DFT results

Calculations on Sr3Co2O5Cl2 in Imm2 with r²SCAN+U yield a rate of change of the band gap with pressure of 6.9 meV/GPa, a theoretical band gap volume deformation potential of -0.43 eV, a theoretical aV (lowest direct gap) of -0.18 eV, a logarithmic volume derivative of the magnetic moment of 0.08 and a K of 62.4 GPa.

Calculations on CaMnF6 in R-3 with r²SCAN+U yield a rate of change of the band gap with pressure of -1.5 meV/GPa, a theoretical band gap volume deformation potential of 0.02 eV, a theoretical aV (lowest direct gap) of 0.02 eV, a logarithmic volume derivative of the magnetic moment of 0.00 and a K of 13.1 GPa.

Calculations on Na2Cd2TeO6 in C2/m with r²SCAN yield a rate of change of the band gap with pressure of 40.9 meV/GPa, a theoretical band gap volume deformation potential of -2.31 eV, a theoretical aV (lowest direct gap) of -2.15 eV and a K of 56.5 GPa.

Calculations on SrCuCo2F8 in Cmmm with r²SCAN+U yield a rate of change of the band gap with pressure of -36.9 meV/GPa, a theoretical band gap volume deformation potential of 2.97 eV, a theoretical aV (lowest direct gap) of 2.97 eV, a logarithmic volume derivative of the magnetic moment of 0.06 and a K of 80.5 GPa.

With r²SCAN, we obtain for BiMgGa2O6 in C2/c a rate of change of the band gap with pressure of -6.1 meV/GPa, a theoretical band gap volume deformation potential of 0.72 eV, a theoretical aV (lowest direct gap) of 0.37 eV, a logarithmic volume derivative of the magnetic moment of 0.22 and a K of 118 GPa.

Calculations on WMoSeS3 in P-6m2 with r²SCAN+rVV10 yield a rate of change of the band gap with pressure of -27.8 meV/GPa, a theoretical band gap volume deformation potential of 1.13 eV, a theoretical aV (lowest direct gap) of -1.63 eV and a K of 40.5 GPa.

With r²SCAN+U, we obtain for BaVAs2O8 in P21/c a rate of change of the band gap with pressure of 8.3 meV/GPa, a theoretical band gap volume deformation potential of -0.38 eV, a theoretical aV (lowest direct gap) of -0.39 eV, a logarithmic volume derivative of the magnetic moment of 0.03 and a K of 46.0 GPa.

Calculations on Na3MoO4Cl in P4/nmm with r²SCAN yield a rate of change of the band gap with pressure of -2.5 meV/GPa, a theoretical band gap volume deformation potential of 0.10 eV, a theoretical aV (lowest direct gap) of -0.22 eV and a K of 39.6 GPa.